Calculated properties

* orthorhombic TeS7Cl2 (space group Pnma): r2SCAN+SOC valence-band spin splitting 0.00 meV, VB spin-splitting coefficient α 0.00 eV Å, CB spin splitting 0.00 meV, conduction band spin splitting parameter αc 0.00 eV Å
* orthorhombic BaZn2(BO3)2 (space group P212121): r2SCAN+SOC valence-band spin splitting 5 meV, VB spin-splitting coefficient α 0.06 eV Å, CB spin splitting 0.00 meV